PBEsol on HSE06 geometries gives a Ga vacancy with added 2 H (charge +2; spin moment 1 μB; 2.3 Å into the amorphous InGa3Zn2O8 from the interface; nearest its centre are In at 1.5 Å, O at 1.7 Å and O at 1.9 Å) in a stack of amorphous HfO2 film on amorphous InGa3Zn2O8 (remark: atoms' shifts narrowly missed their lab check; one small model of the interface; includes a wider rearrangement of the stack; an unsure alignment; atoms move off their sites; the passivant doesn't stay bonded at the defect) a defect-induced initial-state In 3d core-level shift for one atom 1.5 Å from the defect center of 0.14 eV, a defect-induced initial-state O 1s core-level shift for one atom 1.7 Å from the defect center of 0.43 eV, a defect-induced initial-state O 1s core-level shift for one atom 1.9 Å from the defect center of -0.45 eV, a defect-induced initial-state Hf 4f core-level shift for one atom 2.7 Å from the defect center of 0.21 eV, a defect-induced initial-state O 1s core-level shift for one atom 2.7 Å from the defect center of 1.46 eV and a defect-induced O 1s XPS binding energy shift in the initial-state approximation for the one atom of the lower-valued of 2 types located 2.9 Å from the center of the defect of -0.48 eV.